TcZr on amorphous ZrO2 by r2SCAN meta-GGA (remark: a learned potential made the glass) -> work function of the parted electrode 3.598 eV, unrelaxed work of separation 3.870 J/m²
crystalline V3TaN4 on amorphous Al2O3 with 7 O/nm² between them by r2SCAN meta-GGA (remark: a learned potential made the glass) -> work function of the parted electrode 6.548 eV
PbTa on amorphous Al2O3 by r2SCAN meta-GGA (remark: a learned potential made the glass) -> work function of the parted electrode 4.160 eV, unrelaxed work of separation 0.232 J/m²
crystalline Ta3ZrN4/a-HfO2 interface, with 4.5 interfacial O atoms per nm² by r2SCAN meta-GGA (remark: a learned potential made the glass) -> work function of the parted electrode 5.807 eV
crystalline Ag3W/a-Al2O3 interface, with 2 interfacial O atoms per nm² by r2SCAN meta-GGA (remark: a learned potential made the glass) -> work function of the parted electrode 4.914 eV, unrelaxed work of separation 2.245 J/m²
crystalline Zr3VN4/a-ZrO2 interface by r2SCAN meta-GGA (remark: a learned potential made the glass) -> work function of the parted electrode 2.512 eV, unrelaxed work of separation 2.613 J/m²
crystalline Os/a-HfSiO4 interface, with 4.5 interfacial O atoms per nm² by r2SCAN meta-GGA (remark: a learned potential made the glass) -> work function of the parted electrode 5.710 eV, unrelaxed work of separation 0.828 J/m²
crystalline Zr3TaC4 on amorphous HfO2 with 4.5 O/nm² between them by r2SCAN meta-GGA (remark: a learned potential made the glass) -> work function of the parted electrode 4.724 eV
crystalline Ta3Hf/a-ZrO2 interface, with 7 interfacial O atoms per nm² by r2SCAN meta-GGA (remark: a learned potential made the glass) -> work function of the parted electrode 4.226 eV, unrelaxed work of separation 2.437 J/m²
crystalline W3TaN4 on amorphous HfO2 with 2 O/nm² between them by r2SCAN meta-GGA (remark: a learned potential made the glass) -> work function of the parted electrode 5.544 eV, unrelaxed work of separation 2.060 J/m²
crystalline NiW/a-HfO2 interface, with 4.5 interfacial O atoms per nm² by r2SCAN meta-GGA (remark: a learned potential made the glass) -> work function of the parted electrode 5.261 eV, unrelaxed work of separation 2.909 J/m²
crystalline Mo/a-HfO2 interface, with 7 interfacial O atoms per nm² by r2SCAN meta-GGA (remark: a learned potential made the glass) -> work function of the parted electrode 5.478 eV, unrelaxed work of separation 2.060 J/m²
InTa/a-Al2O3 interface by r2SCAN meta-GGA (remark: a learned potential made the glass) -> work function of the parted electrode 4.172 eV, unrelaxed work of separation 0.541 J/m²
Ir3Ru/a-ZrO2 interface by r2SCAN meta-GGA (remark: a learned potential made the glass) -> work function of the parted electrode 4.946 eV, unrelaxed work of separation 2.135 J/m²
crystalline Zr3Nb on amorphous Al2O3 by r2SCAN meta-GGA (remark: a learned potential made the glass) -> work function of the parted electrode 3.803 eV, unrelaxed work of separation 3.504 J/m²
crystalline Ti3Hf/a-Al2O3 interface, with 7 interfacial O atoms per nm² by r2SCAN meta-GGA (remark: a learned potential made the glass) -> work function of the parted electrode 3.806 eV, unrelaxed work of separation 2.397 J/m²
largely disordered Zr3Tc on amorphous Al2O3 with 7 O/nm² between them by r2SCAN meta-GGA (remark: a learned potential made the glass) -> work function of the parted electrode 3.383 eV
crystalline Zr3NbC4/a-ZrO2 interface by r2SCAN meta-GGA (remark: a learned potential made the glass) -> work function of the parted electrode 3.313 eV, unrelaxed work of separation 1.946 J/m²
Pt3Co/a-Al2O3 interface by r2SCAN meta-GGA (remark: a learned potential made the glass) -> work function of the parted electrode 5.267 eV, unrelaxed work of separation 1.282 J/m²
crystalline Ta3TiN4/a-ZrO2 interface by r2SCAN meta-GGA (remark: a learned potential made the glass) -> work function of the parted electrode 4.664 eV, unrelaxed work of separation 1.287 J/m²
crystalline Rh3Ru on amorphous ZrO2 with 4.5 O/nm² between them by r2SCAN meta-GGA (remark: a learned potential made the glass) -> work function of the parted electrode 5.920 eV, unrelaxed work of separation 1.696 J/m²
Pd/a-HfO2 interface by r2SCAN meta-GGA (remark: a learned potential made the glass) -> work function of the parted electrode 4.924 eV, unrelaxed work of separation 1.272 J/m²
Hf3Mo on amorphous ZrO2 by r2SCAN meta-GGA (remark: a learned potential made the glass) -> work function of the parted electrode 3.568 eV, unrelaxed work of separation 4.218 J/m²
crystalline NiRu/a-HfO2 interface, with 7 interfacial O atoms per nm² by r2SCAN meta-GGA (remark: a learned potential made the glass) -> work function of the parted electrode 6.053 eV, unrelaxed work of separation 1.774 J/m²
Sn3La on amorphous ZrO2 by r2SCAN meta-GGA (remark: a learned potential made the glass) -> work function of the parted electrode 2.856 eV, unrelaxed work of separation 1.613 J/m²
crystalline V3Zr/a-HfSiO4 interface, with 2 interfacial O atoms per nm² by r2SCAN meta-GGA (remark: a learned potential made the glass) -> work function of the parted electrode 3.445 eV, unrelaxed work of separation 2.450 J/m²
ReTa on amorphous Al2O3 by r2SCAN meta-GGA (remark: a learned potential made the glass) -> work function of the parted electrode 3.959 eV, unrelaxed work of separation 2.933 J/m²
largely disordered Cr3Sr/a-Al2O3 interface, with 2 interfacial O atoms per nm² by r2SCAN meta-GGA (remark: a learned potential made the glass) -> work function of the parted electrode 2.691 eV, unrelaxed work of separation 3.166 J/m²
CaMo on amorphous HfSiO4 by r2SCAN meta-GGA (remark: a learned potential made the glass) -> work function of the parted electrode 2.726 eV, unrelaxed work of separation 2.669 J/m²
crystalline Hf3Mo/a-Al2O3 interface, with 7 interfacial O atoms per nm² by r2SCAN meta-GGA (remark: a learned potential made the glass) -> work function of the parted electrode 3.987 eV, unrelaxed work of separation 3.197 J/m²
largely disordered Au3Pb on amorphous ZrO2 with 7 O/nm² between them by r2SCAN meta-GGA (remark: a learned potential made the glass) -> work function of the parted electrode 5.015 eV
CrNi/a-HfO2 interface by r2SCAN meta-GGA (remark: a learned potential made the glass) -> work function of the parted electrode 4.323 eV, unrelaxed work of separation 2.416 J/m²